DFT results

- trigonal LaTiSbO6 (P312, no. 149): Meep, on r2SCAN with the gap of HSE06 flat-lens zone efficiency η under 532 nm illumination 27.2 %
- orthorhombic tricalcium diborate (Ca3(BO3)2) (Pnnm, no. 58): r2SCAN density ρ 2.90 g/cm³, signed distance to the hull of all other phases (positive above) 28 meV/atom, E_coh per atom 6.36 eV atom⁻¹; vs lab value: Ca3(BO3)2 (R-3c): density 3.096 g/cm³ (calculated from X-ray cell)
- orthorhombic Cu2ZnSiTeS3(110) (Pmn21, no. 31): r2SCAN ionization potential (IP) 4.99 eV
- L10 CoPt (P4/mmm, no. 123): PBEsol, Reuss's bound at 300 K B_R (300 K, PBEsol) 237.4 GPa
- trigonal Hf2N2Se (P-3m1, no. 164): r2SCAN max. principal κ_L (300 K, BTE, r2SCAN) 18.90 W/m·K
- wurtzite GaAs (P63mc), gap: HSE06, wavelength: 1550, height: 310: MPB, on r2SCAN with the gap of HSE06 minimum waveguide pitch (two guides, λ = 1550 nm) 1081 nm
- Nb6RhAu (Pm-3): r2SCAN, from the optical spectrum ħω_p (Drude) 2.96 eV
- V7Ge (Im-3m): r2SCAN+rVV10 net magnetization 0.00 μB/atom